Computed values

r2SCAN with HSE06's shift predicts that amorphous antimony-tellurium-sulfur (52 at.% Sb, 9 at.% Te and 39 at.% S) (remark: a learned potential made the glass) has a refractive index at 1550 nm of 4.006. r2SCAN+rVV10 predicts that amorphous germanium-selenium (18 at.% Ge and 82 at.% Se) (remark: a learned potential made the glass) has a ρ of 4.201 g/cm^3, an elastic modulus (E) of 13.5 GPa, a mean coordination number of 2.36, an average bond distance of 2.373 Å and a ΔE_form of -0.0747 eV atom⁻¹. r²SCAN gives amorphous Zr26.9Nb5.5O67.6 (remark: a learned potential made the glass) a static dielectric constant ε_0 of 24.2. r2SCAN+D3 gives amorphous GeS3 (remark: a learned potential made the glass) an energy of formation per atom of -0.189 eV atom⁻¹.